Computed values

Experiment gives MnPd (CuAuI type, P4/mmm) an ordered moment of 4.4 μB (for Mn, 298 K, neutron diffraction). r2SCAN+rVV10 predicts that CuAu-I-type MnPd has a site magnetic moment (max.) of 4.10 Bohr magnetons, a magnetization of 0.00 T, an absolute DOS spin polarization at E_F of 0.00 % and an energy by which FM order is favored over the best competing order of -169 meV per magnetic atom. DFT-PBEsol gives ErCr4Al8 (space group I4/mmm) (remark: 4f moments left out) a site magnetic moment (max.) of 1.55 Bohr magnetons, a magnetization of 0.00 T, an absolute DOS spin polarization at E_F of 0.00 % and an energy by which FM order is favored over the best competing order of -20 meV per magnetic atom. DFT (r2SCAN) predicts that SrIr₂O₆ (space group #162) (remark: the magnetic order is undecided) has a site magnetic moment (max.) of 0.73 Bohr magnetons and a magnetization of 0.00 T. DFT (r2SCAN) predicts that CeFe3B2 (space group Cmmm) has a site magnetic moment (max.) of 1.98 Bohr magnetons, a magnetization of 0.46 T and an absolute DOS spin polarization at E_F of 53 %.